DFT results

Compound & Space group & Case & Method & Remark & Result & measured \\
\hline
RuCoAl4 & R-3m & (11-20) surface, 6.1 Å film & PBEsol & - & density of states N(E) averaged over approximately E$_F$ ± 0.2 eV 0.501 states/eV per atom & - \\
LuGaO$_3$ & R3c & - & MACE-MPA-0+D3(BJ) (machine-learned potential) & - & volume per atom 11.3 Å^3/atom & - \\
Ga2AlSb3 & I-4m2 & neutral Sb vacancy (next to 4 Ga), under -1% of biaxial strain in the (001) plane, 30-atom cell & PBEsol & - & average outward displacement of the defect's nearest neighbors -0.424 Å; largest displacement of a host atom 0.427 Å & - \\
Sb$_2$SeTe$_2$ & Cm & iodine dopant on a tellurium site (I$_\text{Te}$) (site 4 of 4), x_I = 6.25% & revPBE+D3(BJ) & - & computed energy gap between occupied and unoccupied states 0.000 eV & - \\
Ti$_2$NbN$_3$ & I4/mmm & (001) surface, 6.4 Å slab & PBEsol & - & density of states N(E) averaged over approximately E$_F$ ± 0.2 eV 0.342 states/eV per atom & - \\
WMoN$_2$ & P3m1 & - & PBEsol & - & E$_f$ -0.53 eV atom⁻¹ & - \\
Tl$_6$TaNbSe$_8$ & P$\bar{4}$3m & - & MACE-MPA-0 (machine-learned potential) & - & volume per atom 31.1 Å^3/atom & - \\
Na & P63/mmc & (0001) surface, 6.2 Å film & r2SCAN+D3(BJ) & - & work function 3.01 eV & Na (phase not stated): work function = 2.75 eV (polycrystal or average over low-index faces) \\
HfZrGe$_2$O$_8$ & I$\bar{4}$ & - & SevenNet-0 (machine-learned potential) & - & volume per atom 10.7 Å^3/atom & - \\
Na$_2$Au & I4/mcm & (101) surface, 6.5 Å slab & PBEsol & - & work function 2.67 eV & - \\
rhombohedral perovskite lanthanum gallium oxide & - & - & PBEsol & - & unit cell dimension a 5.526 Å; unit cell dimension c 13.27 Å; ρ 7.283 g/cm³; average nearest-neighbor distance 2.060 Å; separation of the closest pair of atoms 1.975 Å & a = 5.579, c = 13.54 Å (high-temperature, LaAlO3 type, high-temperature phase, hexagonal axes); LaGaO3 (perovskite, Pnma): density = 7.208 g/cm³ (from unit-cell volume) \\
ferroelectric lithium metatantalate & - & titanium dopant on a tantalum site (Ti$_\text{Ta}$), substituted fraction x = 1/8 & PBEsol & - & unit cell dimension a 5.134 Å; unit cell dimension c 13.77 Å; mean distance between the dopant and its 6 nearest neighbours 1.969 Å; change in cell volume per atom -0.470 % & - \\
RhSi & P21/c & (010) surface, 6.9 Å film & PBE & - & work function 4.60 eV & - \\
YTaMo$_2$W$_2$ & Imm2 & - & PW91 & doubtful: it includes the strain energy of another functional's geometry & ΔE$_{mix}$ vs. F$\bar{4}$3m YTaW$_4$ and F$\bar{4}$3m YTaMo$_4$ 2.572 meV per atom & - \\
scandium sesquiselenide & Pnma & (010) surface, 5.7 Å slab & HSE06 & - & electron affinity (EA) 4.20 eV & - \\
ScInO$_3$ & R$\bar{3}$ & neutral indium-on-scandium antisite defect (In$_\text{Sc}$), pure-element reservoirs, 40-atom supercell & r²SCAN & - & formation energy E$_f$ 5.07 eV & - \\
lithium selenogallate & - & slab model of the (11$\bar{2}$0) surface, with a thickness of about 8 Å, orientation given in the ordered crystal's own axes & HSE06 & - & computed band gap 2.28 eV & - \\
YScN2 & P4/mmm & (110) surface, 7.1 Å film & r2SCAN+rVV10 & doubtful: it includes the strain energy of another functional's geometry & surface energy 1.32 J m-2 & - \\
lautite (CuAsS) & Pnma & (001) surface, 8.0 Å slab & PET-MAD-S 1.6 (machine-learned potential) & - & surface energy 1.11 J m-2 & - \\
yttrium orthoniobate & P2/c & (001) surface, 7.9 Å slab & PBE & - & electron affinity (EA) 3.67 eV & - \\
Pt$_2$GeSi & Pmn2$_1$ & (100) surface, 3.6 Å slab & PBEsol & - & average nearest-neighbor distance 2.437 Å; distance between the top and bottom atomic planes of the slab 2.974 Å; separation of the closest pair of atoms 2.401 Å & - \\
AlInO$_3$ & R3c & (11$\bar{2}$0) surface, 5.2 Å slab & PBE+D3(BJ) & - & electron affinity (EA) 5.01 eV & - \\
Li2AgCu2Cl5 & C2/m & - & PBE & - & volume per atom 21.7 Å^3/atom & - \\
MnCoFe$_5$Ni & P4/mmm & - & MEAM (force field) & - & single-crystal elastic constant C44 118.0 GPa; max. Γ phonon freq. (computed cell) 285.7 1/cm & - \\
rutile-type zirconium oxide & - & neutral oxygen vacancy defect (v$_\text{O}$), calculated in a cell of 24 atoms & PBE & - & average outward displacement of the defect's nearest neighbors 0.003 Å; largest displacement of a host atom 0.066 Å & - \\
CuPt-ordered InGaP2 & R3m & (11-20) surface, 8.0 Å film & HSE06@PBE & - & electron affinity (EA) 3.74 eV & - \\
Ti3C2Ge & P63/mmc & As substituting for Ge, 1 in 8 & PBEsol & - & unit cell dimension a 3.067 Å; unit cell dimension c 17.68 Å; mean distance between the dopant and its 12 nearest neighbours 2.890 Å; change in cell volume per atom -0.105 % & - \\
Zr$_3$Si$_3$N$_8$ & R3 & - & r²SCAN & doubtful: it includes the strain energy of another functional's geometry & E$_f$ -1.29 eV atom⁻¹ & - \\
Al3PAs2 & Imm2 & - & r²SCAN & - & unit cell dimension a 3.964 Å; cell parameter along the b axis 11.90 Å; unit cell dimension c 5.604 Å & - \\
BiSb3Se2Te4 & Cm & (010) surface, 6.3 Å film & r2SCAN+D4 & doubtful: it includes the strain energy of another functional's geometry & surface energy 0.46 J m-2 & - \\
arsenic(III) selenide & P2$_1$/c & 2D slab, 1-layer-thick film & r2SCAN+rVV10 & - & E$_{vac}$ − E$_{VBM}$ 5.49 eV & - \\
Zr$_4$Al$_2$CO & P$\bar{3}$m1 & neutral oxygen vacancy defect (v$_\text{O}$), pure-element reservoirs, 32-atom supercell & PBEsol & - & formation energy E$_f$ 5.29 eV & - \\